First-principles data

mBEEF predicts that Hf4AgIn3 [I4/mmm] (+2% biaxial strain in the (100) plane) has a density of states within about 0.2 eV of the Fermi energy of 0.738 states/eV per atom.
TM predicts that VNbWRu3 [P4mm, #99] has a density of states within about 0.2 eV of the Fermi energy of 0.943 states/eV per atom.
DFT (LDA) predicts that AgCu8 [R-3] has a density of states within about 0.2 eV of the Fermi energy of 0.291 states/eV per atom.
LDA (VWN) predicts that Ga2GeN [P63/mmc, #194] (6 GPa) has a density of states within about 0.2 eV of the Fermi energy of 0.340 states/eV per atom.
DFT-r2SCAN predicts that Sr2CuPd3P4 [P-4m2, #115] (ε_biax = +3% in the (001) plane, all other strains zero) (remark: doubtful) has a density of states within about 0.2 eV of the Fermi energy of 0.401 states/eV per atom and an elastic strain energy of 20.31 meV atom⁻¹.
DFT-HSE06 gives K2Cu2CrTe4 [C2/m] a density of states within about 0.2 eV of the Fermi energy of 0.213 states/eV per atom, a near-E_F spin polarization of 7.88 % and a max. atomic spin moment m_s of 3.455 Bohr magnetons.
AM05 predicts that La3SnO2 [I4/mmm, #139] has a density of states within about 0.2 eV of the Fermi energy of 0.408 states/eV per atom.
DFT-PBEsol predicts that Ti5Mg2 [C2/m, #12] (uniaxially strained by +2.25% along [010]) has a density of states within about 0.2 eV of the Fermi energy of 1.298 states/eV per atom, an elastic strain energy of 1.353 meV atom⁻¹ and a uniaxial normal stress (compression negative) of 1.363 GPa.
DFT-PBEsol gives TaWMo2C4 [P3m1, #156] ((0001) in-plane biaxial strain of -1%) a density of states within about 0.2 eV of the Fermi energy of 0.337 states/eV per atom, an elastic strain energy of 5.311 meV atom⁻¹ and a direction-averaged in-plane stress σ_ip (positive for tension) of -8.113 GPa.
MS1 predicts that Ta5Hf2 [I4/mmm] has a density of states within about 0.2 eV of the Fermi energy of 1.442 states/eV per atom.
LAK gives TiCu2Al [P4/mmm] a density of states within about 0.2 eV of the Fermi energy of 0.460 states/eV per atom, a ⟨v_F⟩ of 6.048 10⁵ m/s, a near-E_F spin polarization of 8.10 % and a max. atomic spin moment m_s of 0.725 Bohr magnetons.
DFT-PBEsol gives Zr5RuFe4 [P4/mmm, #123] (constrained to the Ti5RuFe4 lattice) a density of states within about 0.2 eV of the Fermi energy of 0.486 states/eV per atom.
r²SCAN+SOC gives Re3Ir [Pm-3m, #221] (constrained to the Mn3Ir lattice) a density of states within about 0.2 eV of the Fermi energy of 0.717 states/eV per atom.
DFT-PBEsol gives Ru2Cu7 [Immm, #71] a density of states within about 0.2 eV of the Fermi energy of 0.404 states/eV per atom, a Hill shear modulus of 79.54 GPa, a modulus of elasticity (Hill average) of 210.1 GPa, a Poisson's ratio ν_H in the Hill approximation of 0.321, a longitudinal wave speed c_L in a polycrystal of 5.495 km s⁻¹ and a polycrystalline transverse sound velocity of 2.821 km s⁻¹.
r²SCAN+rVV10 predicts that BiGaAs2 [R3m, #160] (constrained to the BiSbAs2 lattice) has a density of states within about 0.2 eV of the Fermi energy of 0.123 states/eV per atom.
r²SCAN+rVV10 gives Ti2NbSe3Te3 [P3m1, #156] (constrained to the Hf2NbSe3Te3 lattice) a density of states within about 0.2 eV of the Fermi energy of 0.596 states/eV per atom.